K3MnCl5 in I4/mcm, spins ferromagnetic
functional: DFT-HSE06
remark: doubtful: it includes the strain energy of another functional's geometry
enthalpy of formation: -1.92 eV atom⁻¹

In3AlN3As in P3m1
functional: DFT-r2SCAN
enthalpy of formation: -0.25 eV atom⁻¹

LuRu2GaC in Cmcm
functional: rVV10
remark: doubtful: it includes the strain energy of another functional's geometry
enthalpy of formation: -0.31 eV atom⁻¹

WCoFe6 in Fmmm
functional: DFT-HSE06
remark: doubtful: it includes the strain energy of another functional's geometry
enthalpy of formation: 0.53 eV atom⁻¹

RuCoNi in P3m1
functional: DFT-r2SCAN
enthalpy of formation: 0.12 eV atom⁻¹

MoSn2S4Se2 in P-3m1
functional: rev-vdW-DF2
enthalpy of formation: -0.42 eV atom⁻¹

Na3VTe4 in R3m
functional: MACE-MPA-0+D3(BJ) (machine-learned potential)
enthalpy of formation: -0.54 eV atom⁻¹

Zr3AlC in Pm-3m
functional: DFT-HSE06
remark: doubtful: it includes the strain energy of another functional's geometry
enthalpy of formation: -0.64 eV atom⁻¹